{"formula": "bilayer of α-In2Se3-type In2S3 (fourfold side up) on α-In2Se3-type In2S3 (fourfold side down) in AbBcA AcBbA stacking", "case": "+4% equibiaxial strain, bottom-up stacking notation, uppercase anions", "xc": "rev-vdW-DF2", "remark": "not checked against measurements", "relative stacking energy (AbBcA BaCcB set to zero) [meV per unit cell]": 126.42, "perpendicular distance between facing atomic planes of neighbouring layers [angstrom]": 3.732}